* Ag4Sc3Ca (P4/mmm): r²SCAN states at the Fermi level 0.73 per eV per atom
* Ga7Cu2La3 (R-3m): r²SCAN states at the Fermi level 0.40 per eV per atom